First-principles data

gaseous RhOCl(CO)
functional: PW6B95-D3(BJ)//ωB97X-D3(BJ)
remark: the singlet is spin-contaminated, so the true gap may be twice this
singlet–triplet gap (ES − ET): 26.1 kJ/mol

gaseous NiH(acac), acac: acetylacetonate
functional: PW6B95-D3(BJ)//ωB97X-D3(BJ)
remark: the singlet is spin-contaminated, so the true gap may be twice this
singlet–triplet gap (ES − ET): 25.4 kJ/mol

gaseous Mo(OH)2F2
functional: ωB97M-V//ωB97X-D3(BJ)
remark: the singlet is spin-contaminated, so the true gap may be twice this
singlet–triplet gap (ES − ET): 34.4 kJ/mol

gaseous MoH(NMe2)3
functional: PBE0-D3(BJ)
remark: a ground state's spin is unsure
singlet energy relative to the triplet: 10.6 kJ/mol

gaseous Mo(SiH3O)2Br2
functional: ωB97M-V//ωB97X-D3(BJ)
remark: the singlet is spin-contaminated, so the true gap may be twice this
singlet–triplet gap (ES − ET): 32.2 kJ/mol

gaseous MoBr3I
functional: PW6B95-D3(BJ)//ωB97X-D3(BJ)
remark: the singlet is spin-contaminated, so the true gap may be twice this
singlet–triplet gap (ES − ET): 31.3 kJ/mol

gaseous Mo(CH3N(CH3)NH)Cl3
functional: PW6B95-D3(BJ)//ωB97X-D3(BJ)
remark: the singlet is spin-contaminated, so the true gap may be twice this
singlet–triplet gap (ES − ET): 32.4 kJ/mol

gaseous MoH(N(CH3)2)3
functional: PBE0-D3(BJ)//ωB97X-D3(BJ)
singlet–triplet gap (ES − ET): 12.9 kJ/mol

gaseous Mo(OHCH2O)(OH)F2
functional: PBE0-D3(BJ)//ωB97X-D3(BJ)
remark: the singlet is spin-contaminated, so the true gap may be twice this
singlet–triplet gap (ES − ET): 36.1 kJ/mol

gaseous Mo(NH2O)(OH)Cl2
functional: PBE0-D3(BJ)//ωB97X-D3(BJ)
remark: the singlet is spin-contaminated, so the true gap may be twice this
singlet–triplet gap (ES − ET): 34.9 kJ/mol

gaseous Ru(tfac)2, tfac: trifluoroacetylacetonato
functional: ωB97M(2)//PBE0-D3(BJ)
singlet energy relative to the triplet: 45.0 kJ/mol

gaseous Mo(CH3)Cl3
functional: r²SCAN-D4//ωB97X-D3(BJ)
remark: the singlet is spin-contaminated, so the true gap may be twice this
singlet–triplet gap (ES − ET): 45.0 kJ/mol

gaseous Cu(CH3C(O)CHC(CH2)O)(acac), acac: acetylacetonate
functional: PBE0-D3(BJ)//ωB97X-D3(BJ)
remark: the singlet is spin-contaminated, so the true gap may be twice this
singlet–triplet gap (ES − ET): 1.9 kJ/mol

gaseous Co(acac)(CO)2, acac: acetylacetonato
functional: ωB97M(2)//PBE0-D3(BJ)
remark: a ground state's spin is unsure
singlet energy relative to the triplet: -108.4 kJ/mol

gaseous Ir(EtCp)
functional: ωB97M-V//ωB97X-D3(BJ)
remark: strong spin-orbit coupling is left out
singlet–triplet gap (ES − ET): 31.9 kJ/mol

gaseous W(CH3O)(OH)Cl2
functional: PW6B95-D3(BJ)//ωB97X-D3(BJ)
remark: strong spin-orbit coupling is left out
singlet–triplet gap (ES − ET): 12.6 kJ/mol

gaseous PtOCl2(CO)
functional: PBE0-D3(BJ)//ωB97X-D3(BJ)
remark: the singlet is spin-contaminated, so the true gap may be twice this; strong spin-orbit coupling is left out
singlet–triplet gap (ES − ET): 32.5 kJ/mol

gaseous Ni(NH2NH)Cl
functional: r²SCAN-D4//ωB97X-D3(BJ)
remark: a ground state's spin is unsure
singlet–triplet gap (ES − ET): -6.2 kJ/mol